When Mn2SbAs (space group P-6m2) is calculated with r²SCAN (remark: doubtful: it includes the strain energy of another functional's geometry), the formation energy is -0.23 eV/atom. When Ba$_{2}$TiNbO$_{6}$ (space group P4/mmm, no. 123) is calculated with LDA (remark: doubtful: it includes the strain energy of another functional's geometry), the formation energy is -3.40 eV/atom. We ran PBEsol+D3 on In4Se3S (space group Cm) (remark: doubtful: it includes the strain energy of another functional's geometry) and found that its formation energy is -0.52 eV/atom. When In2Ga3PAs4 (space group R3m) is calculated with PBE+D3 (remark: doubtful: it includes the strain energy of another functional's geometry), the formation energy is -0.30 eV/atom. We ran PET-OMat-S (machine-learned potential) on Ga2AlN3 (space group R3) and found that its formation energy is -0.83 eV/atom. We ran PBE on La2ScLuO6 (space group P3m1) and found that its formation energy is -3.37 eV/atom. We ran PBEsol on SnGeO4 (space group Cmmm) and found that its formation energy is -1.72 eV/atom. We ran PET-OMAD-S (machine-learned potential) on Ge3STe2 (space group P-3m1) and found that its formation energy is -0.13 eV/atom.